Computed values

According to r2SCAN+rVV10, BiSnZn₂Ba (No. 129) has a color coordinate L* of 80, a CIELAB a* (+ red, − green) of -1, a b* coordinate in CIELAB colour space of 1 and a C* of 2. According to r2SCAN+rVV10, Eu₂NaSe₃ (No. 71) has a color coordinate L* of 51, a CIELAB a* (+ red, − green) of 1, a b* coordinate in CIELAB colour space of -1 and a C* of 2. At the DFT-r2SCAN level, Ga₂Ir₂Ba (No. 70) shows a color coordinate L* of 75, a CIELAB a* (+ red, − green) of 0.00, a b* coordinate in CIELAB colour space of 0.00 and a C* of 0.00. At the DFT-r2SCAN level, ZrTiRh4Zn2 (P4/mmm) shows a color coordinate L* of 71, a CIELAB a* (+ red, − green) of 13, a b* coordinate in CIELAB colour space of -11 and a C* of 17.